r2SCAN meta-GGA gives HfReSi (P31m) a unit cell dimension a of 6.935 Å and a unit-cell parameter c of 3.383 Å. r2SCAN meta-GGA predicts that wurtzite SiGe (P63mc) has a unit cell dimension a of 3.904 Å, a unit-cell parameter c of 6.453 Å, a volumetric mass density of 3.928 g/cm^3, a ⟨dNN⟩ of 2.396 Å and a minimum interatomic distance excluding H atoms of 2.396 Å. DFT (PBEsol) gives a lead substitutional on lithium in rock-salt lithium hydride (1 in 27) a unit cell dimension a of 4.075 Å, a mean dopant–neighbour distance over the 6 closest atoms of 2.305 Å and a relative change in mean atomic volume of 7.051 %. PBE+D3(BJ) predicts that Cd3ZnCl8 (C2/m) has a unit cell dimension a of 16.01 Å, a unit-cell edge length b of 3.780 Å, a unit-cell parameter c of 11.94 Å, a volumetric mass density of 3.911 g/cm^3, a ⟨dNN⟩ of 2.576 Å and a β (conventional cell) of 126.3 °. DFT (PBEsol) gives CuSnF6 (P-1) a unit cell dimension a of 5.105 Å, a unit-cell edge length b of 5.197 Å and a unit-cell parameter c of 5.410 Å. DFT (PBEsol) predicts that ZrTi2PtSi4 (Pm) has a unit cell dimension a of 5.176 Å, a unit-cell edge length b of 3.764 Å and a unit-cell parameter c of 6.272 Å. DFT (PBEsol) gives Cr substituting for Fe (next to 6 Fe and 2 Mn) in MnFe5 (P-3m1) (3.33% Cr) (remark: doubtful) a unit cell dimension a of 3.957 Å, a unit-cell parameter c of 4.838 Å, a mean dopant–neighbour distance over the 8 closest atoms of 2.422 Å and a relative change in mean atomic volume of 0.248 %. DFT (PBE) gives palladium (Fm-3m) a unit cell dimension a of 3.947 Å. Experimentally, it has a = 3.89 Å (fcc, 298 K). DFT (PBEsol) predicts that ScTaFe2 (Fm-3m) has a unit cell dimension a of 6.055 Å, a volumetric mass density of 10.10 g/cm^3, a ⟨dNN⟩ of 2.622 Å and a smallest interatomic separation of 2.622 Å. r2SCAN meta-GGA gives Sc3InN4 (I4/mmm) a unit cell dimension a of 4.537 Å and a unit-cell parameter c of 9.101 Å. PBE+D3(BJ) gives a bismuth substitutional on sulfur (next to 3 Ti) in TiSnS4 (P-3m1) (under -1.2% of biaxial strain in the (0001) plane, 1 in 16) a unit cell dimension a of 3.488 Å, a unit-cell parameter c of 11.61 Å, a mean dopant–neighbour distance over the 3 closest atoms of 2.989 Å and a relative change in mean atomic volume of 1.486 %. DFT (PBE) gives TiSi4C5 (Imm2) a unit cell dimension a of 3.129 Å, a unit-cell edge length b of 15.86 Å, a unit-cell parameter c of 4.445 Å, a volumetric mass density of 3.317 g/cm^3, a ⟨dNN⟩ of 1.907 Å and an average nearest-neighbor distance around Ti (CN = 4) of 2.032 Å.